Calculated properties

When β-CoGa is calculated with PBEsol+DMFT, the largest lasting moment of a d shell in the paramagnet is 0.213 μB and the largest instantaneous moment of a d shell is 1.370 μB.
When an As-on-P substitution in BaMnP (space group P4/nmm) (1 in every 8 substituted) is calculated with PBEsol+DMFT, the largest lasting moment of a d shell in the paramagnet is 1.813 μB and the largest instantaneous moment of a d shell is 2.532 μB.
When Hf3Zr3TiN7 (space group I4mm) is calculated with PBEsol+DMFT, the largest lasting moment of a d shell in the paramagnet is 0.151 μB and the largest instantaneous moment of a d shell is 1.433 μB.
We ran PBEsol+DMFT on Ti2AlC MAX phase and found that its largest lasting moment of a d shell in the paramagnet is 0.047 μB and its largest instantaneous moment of a d shell is 1.552 μB.
When a slab cut parallel to the (110) plane of NaBa2RuO6 (~12 Å thick, outermost O replaced by C) is calculated with PBEsol+DMFT, the largest lasting moment of a d shell in the paramagnet is 1.820 μB and the largest instantaneous moment of a d shell is 2.287 μB.
When the (100) surface of Fe2PdNi (space group I4/mmm) (3.6 Å film) is calculated with PBEsol+DMFT, the largest lasting moment of a d shell in the paramagnet is 2.792 μB and the largest instantaneous moment of a d shell is 2.922 μB.
When Mn substituting for Ni in MgNi2P2 (space group I4/mmm) (1 in 10) is calculated with PBEsol+DMFT, the largest lasting moment of a d shell in the paramagnet is 0.553 μB and the largest instantaneous moment of a d shell is 1.943 μB.
When a (110)-oriented zircon-type LuCrO4 surface (9.9 Å thick layer) is calculated with PBEsol+DMFT, the largest lasting moment of a d shell in the paramagnet is 1.778 μB and the largest instantaneous moment of a d shell is 2.215 μB.
When VCo3Ni4 (space group I4/mmm) is calculated with PBEsol+DMFT, the largest lasting moment of a d shell in the paramagnet is 1.073 μB, the largest instantaneous moment of a d shell is 1.880 μB and the mass enhancement of the quasiparticles is 2.375.
When MnPd3 (space group P63/mmc) is calculated with PBEsol+DMFT, the largest lasting moment of a d shell in the paramagnet is 4.112 μB and the largest instantaneous moment of a d shell is 4.190 μB.
When Hg substituting for Ga in HfCoNiGa (space group F-43m) (1 in 8) is calculated with PBEsol+DMFT, the largest lasting moment of a d shell in the paramagnet is 0.522 μB and the largest instantaneous moment of a d shell is 1.468 μB.
When NbMo3Cu2Al6 (space group P3m1) is calculated with PBEsol+DMFT, the largest lasting moment of a d shell in the paramagnet is 0.194 μB, the largest instantaneous moment of a d shell is 1.802 μB and the mass enhancement of the quasiparticles is 1.129.
We ran PBEsol+DMFT on Ruddlesden–Popper Ca3Mn2O7 (space group Cmc21) (remark: not the ground state) and found that its largest lasting moment of a d shell in the paramagnet is 2.920 μB and its largest instantaneous moment of a d shell is 3.128 μB.
When an Ag-on-Fe substitution (13-fold site) in epsilon-Fe5Al8 (1 in every 10 substituted) is calculated with PBEsol+DMFT, the largest lasting moment of a d shell in the paramagnet is 1.356 μB and the largest instantaneous moment of a d shell is 2.080 μB.
We ran PBEsol+DMFT on a Fe-on-Co substitution in Sr2CoO2Cl2 (space group I4/mmm) (1 in every 5 substituted) and found that its largest lasting moment of a d shell in the paramagnet is 3.771 μB and its largest instantaneous moment of a d shell is 3.801 μB.
When a (0001)-oriented Ni2Se3 surface (space group R-3c) (5.2 Å thick layer) is calculated with PBEsol+DMFT, the largest lasting moment of a d shell in the paramagnet is 0.371 μB, the largest instantaneous moment of a d shell is 1.117 μB and the mass enhancement of the quasiparticles is 1.465.
When Fe2CoGaC (space group P2/m) is calculated with PBEsol+DMFT, the largest lasting moment of a d shell in the paramagnet is 1.003 μB and the largest instantaneous moment of a d shell is 1.972 μB.
We ran PBEsol+DMFT on the (001) surface of V4SiSe8 (space group F-43m) (5.0 Å film) and found that its largest lasting moment of a d shell in the paramagnet is 0.763 μB, its largest instantaneous moment of a d shell is 1.910 μB and its mass enhancement of the quasiparticles is 2.078.
We ran PBEsol+DMFT on L12 MnNi3 (space group Pm-3m) and found that its largest lasting moment of a d shell in the paramagnet is 3.445 μB and its largest instantaneous moment of a d shell is 3.623 μB.
When an Al-on-Co substitution in L21 MnCo2Si (1 in every 16 substituted) is calculated with PBEsol+DMFT, the largest lasting moment of a d shell in the paramagnet is 3.299 μB and the largest instantaneous moment of a d shell is 3.499 μB.
When V6GaN (space group R-3) is calculated with PBEsol+DMFT, the largest lasting moment of a d shell in the paramagnet is 0.270 μB, the largest instantaneous moment of a d shell is 1.894 μB and the mass enhancement of the quasiparticles is 1.385.
We ran PBEsol+DMFT on a (11-20)-oriented Co2AgCu surface (space group R3m) (3.9 Å thick layer) and found that its largest lasting moment of a d shell in the paramagnet is 1.509 μB, its largest instantaneous moment of a d shell is 1.837 μB and its mass enhancement of the quasiparticles is 4.361.
We ran PBEsol+DMFT on Ir2RhCo3 (space group P3m1) and found that its largest lasting moment of a d shell in the paramagnet is 0.958 μB, its largest instantaneous moment of a d shell is 1.700 μB and its mass enhancement of the quasiparticles is 2.084.
We ran PBEsol+DMFT on MnOF2 (space group P21/c) and found that its largest lasting moment of a d shell in the paramagnet is 4.698 μB and its largest instantaneous moment of a d shell is 4.734 μB.